Simulation summary

Task: estimate the DFT-r2SCAN result for a neutral Pt vacancy (next to 4 Ag and 8 Pt) in AgPt₆Hf in P4/mmm, no. 123 (32-atom cell).
Answer: average outward breathing displacement of the defect's nearest neighbours -0.038 Å and largest atomic shift in the host crystal 0.145 Å

Task: estimate the DFT-r2SCAN result for a neutral La vacancy in GaAu₄La₂Si₃ in P4̄m2, no. 115 (30-atom cell).
Answer: average outward breathing displacement of the defect's nearest neighbours -0.023 Å and largest atomic shift in the host crystal 0.088 Å

Task: estimate the DFT-r2SCAN result for a neutral Ni vacancy (next to 8 Al, 2 Co and 4 Ni) in Al₅Ni₂Co₂Ir in P4mm, no. 99 (40-atom cell).
Answer: average outward breathing displacement of the defect's nearest neighbours -0.016 Å and largest atomic shift in the host crystal 0.058 Å

Q: What does DFT-r2SCAN give for a neutral Ge vacancy (site 2 of 3) in SnGeSe2 in P3m1 (36-atom cell)?
A: The average outward breathing displacement of the defect's nearest neighbours is 0.171 Å and the largest atomic shift in the host crystal is 0.480 Å.

Q: What does DFT-r2SCAN give for a neutral Rh antisite on the La site in RhRuLaAs₂ in I4̄m2, no. 119 (25-atom cell)?
A: The average outward breathing displacement of the defect's nearest neighbours is 0.010 Å and the largest atomic shift in the host crystal is 0.177 Å.

Q: What does DFT-r2SCAN give for a neutral Zr vacancy (site 1 of 3) in Zr₅S₈ in C2/m, no. 12 (26-atom cell)?
A: The average outward breathing displacement of the defect's nearest neighbours is 0.036 Å and the largest atomic shift in the host crystal is 0.127 Å.

Q: What does DFT-r2SCAN give for a neutral Zn antisite on the Mg site in Zn₂Ag₅Mg in I4/mcm, no. 140 (32-atom cell)?
A: The average outward breathing displacement of the defect's nearest neighbours is -0.053 Å and the largest atomic shift in the host crystal is 0.071 Å.

Task: estimate the DFT-PBEsol result for a neutral Cu vacancy (site 3 of 3) in Ga₄Cu₅Mg₂ in Fmmm, no. 69 (33-atom cell).
Answer: average outward breathing displacement of the defect's nearest neighbours -0.085 Å and largest atomic shift in the host crystal 0.337 Å

Task: estimate the DFT-r2SCAN result for a neutral Sn vacancy (next to 1 Ge and 3 Si) in ordered Sn₀.₁₂₅Ge₀.₃₁₂₅Si₀.₅₆₂₅ in P1, no. 1 (32-atom cell).
Answer: average outward breathing displacement of the defect's nearest neighbours -0.742 Å and largest atomic shift in the host crystal 2.434 Å

Task: estimate the DFT-r2SCAN result for a neutral Y vacancy (site 2 of 2) in Y₄SnC₂Bi in P6̄m2, no. 187 (32-atom cell).
Answer: average outward breathing displacement of the defect's nearest neighbours 0.174 Å and largest atomic shift in the host crystal 0.272 Å

Q: What does DFT-HSE06 give for a neutral V vacancy (5-fold site) in TaNbV2O10 in P1 (28-atom cell) (remark: doubtful)?
A: The average outward breathing displacement of the defect's nearest neighbours is -0.066 Å and the largest atomic shift in the host crystal is 1.043 Å.

Task: estimate the DFT-r2SCAN result for a neutral Po vacancy in ZnPo in F-43m (32-atom cell).
Answer: average outward breathing displacement of the defect's nearest neighbours -0.725 Å and largest atomic shift in the host crystal 0.725 Å